According to r2SCAN+U, NiGa2GeO6 in C2/c, monoclinic has a stiffness coefficient c44 of 103 GPa, a stiffness coefficient c55 of 76.2 GPa, a stiffness coefficient c66 of 53.3 GPa, a stiffness coefficient c15 of 8.2 GPa, a stiffness coefficient c25 of 28.2 GPa and a stiffness coefficient c35 of -20.0 GPa.

According to r²SCAN, La6Pt5 in C2/m, monoclinic has a T_lum (film thickness 10 nm) of 44 %, a width of the hyperbolic region of 0.00 eV and an interband ε_2 averaged over 800–2500 nm of 34.

At the r²SCAN level, WCrIr6 in P4/mmm, tetragonal shows an ε_1 at 633 nm of 9.5 and an Im(ε) at 633 nm of 39.

According to r2SCAN with spin–orbit coupling, C10H26IKN2O6 in P-1, triclinic has a spin-orbit-induced spin splitting in the valence band of 0.00 meV, a spin-splitting parameter α of the valence band of 0.00 eV Å, a magnitude of the conduction-band spin splitting of 0.00 meV and a conduction band spin splitting parameter α_c of 0.00 eV Å.

According to r2SCAN+U+rVV10, RbCaMnCl5 in C2/c, monoclinic has an electron DOS effective mass of 0.45 m₀, an effective density of states for electrons at T = 300 K of 7.6e+18 cm^-3, an energy difference from the first conduction band to the next with the same spin of 1.07 eV, an opposite-spin CB edge relative to the overall CB minimum of 0.11 eV, an effective hole mass of 2.7 m₀ and a DOS effective mass m*_DOS (holes) of 1.6 m₀.

According to r²SCAN, Gd2Pd6Si in R-3m, rhombohedral has a color coordinate L* of 79, a colour parameter a* of -3, a b* value of 3 and a CIE 1976 a,b chroma of 4.

According to r²SCAN, CaCu3Se3 in R-3, rhombohedral has a plasma frequency of 2.30 eV, a Fermi velocity v_F (rms) of 2.67 ×10⁵ m/s, a ρ_0 × λ of 27.2 ×10⁻¹⁶ Ω m², a lowest plasma frequency ω_p of 1.83 eV, a maximum plasma energy ħω_p of 2.51 eV and a ρ_0λ along the best axis of 23.0 ×10⁻¹⁶ Ω m².

According to r²SCAN, brannerite-type CdV2O6 in C2/m has a stiffness coefficient c46 of 11.0 GPa.

According to r2SCAN+rVV10, C16H12O5 in P-1, triclinic has a C 2p PDOS per atom integrated over occupied states of 2.7, a C 2p-band center vs. VBM (occupied states) of -5.15 eV, a H 1s PDOS per atom integrated over occupied states of 0.7, a H 1s-band center vs. VBM (occupied states) of -5.60 eV, an O 2p PDOS per atom integrated over occupied states of 4.5 and an O 2p-band center vs. VBM (occupied states) of -3.95 eV.

At the r²SCAN level, B2 ScCo shows an imaginary part of the interband dielectric function at 3 eV of 18 and an imaginary part of the interband dielectric function at 5 eV of 11.

At the r²SCAN level, Y2Sc3S4 in P-3m1, trigonal shows a plasma frequency of 2.91 eV, a Fermi velocity v_F (rms) of 3.20 ×10⁵ m/s, a ρ_0 × λ of 20.2 ×10⁻¹⁶ Ω m², a lowest plasma frequency ω_p of 2.62 eV, a maximum plasma energy ħω_p of 3.42 eV and a ρ_0λ along the best axis of 15.3 ×10⁻¹⁶ Ω m².

At the r²SCAN level, ThRu3B2 in P6/mmm (remark: metallic, and in good metals electrons carry most of the heat) shows a bulk modulus divided by modulus of rigidity of 2.22, a longitudinal wave speed c_L of 5.84 km s⁻¹, a shear wave velocity of 3.10 km s⁻¹, a Debye-averaged speed of sound of 3.46 km s⁻¹, a θ_Debye of 433 K and a κ_L,min of 1.2 W m-1 K-1.